Computed values

reaction NiCl* → Ni* + Cl* on Ni/Si-terminated NiSi(010) (axes b < a < c) / rev-vdW-DF2 (remark: the saddle has no imaginary mode on a rigid slab; the saddle is mainly another motion than the bond's breaking) / Ni-Cl distance in the transition state (breaking bond): 2.29 Å / net Bader charge on the adsorbate in the transition state: -0.72 e / zero-point correction to the forward barrier: -0.01 eV